With HSE06, we obtain for In-vacancy defect near the interface between Al2O3 and In0.5Ga0.5As(110) (2.6 Å into In0.5Ga0.5As from interface 2, lower (110) face of In0.5Ga0.5As against Al2O3, site bonded to 4 As) (remark: one site in one model; one charge is only metastable; the defect moves or rebonds away from this site; includes a wider rearrangement of the stack; this method missed its lab check; includes rebonding) a vertical transition level relative to the valence band maximum of In0.5Ga0.5As, q = +1 → 0 of 1.34 eV, a Franck-Condon shift in the final state of the +1 → 0 charge transition of 0.45 eV, a vertical transition level relative to the valence band maximum of In0.5Ga0.5As, q = 0 → +1 of -0.02 eV, a Franck-Condon shift in the final state of the 0 → +1 charge transition of 0.91 eV and a ΔQ (+1/0) of 9.0 amu^½ Å.
With HSE06, we obtain for Ga at the As site near the interface of pseudomorphic In0.5Ga0.5As on an InP(001) substrate (d_int = 1.0 Å in In0.5Ga0.5As (interface #1), 1NN shell: 1 Ga, 3 In) (remark: one site in one model; one charge is only metastable; not converged with the cell's size; this method missed its lab check) a vertical transition level relative to the valence band maximum of In0.5Ga0.5As, q = +2 → +1 of -0.15 eV, a Franck-Condon shift in the final state of the +2 → +1 charge transition of 0.15 eV and a ΔQ (+2/+1) of 3.3 amu^½ Å.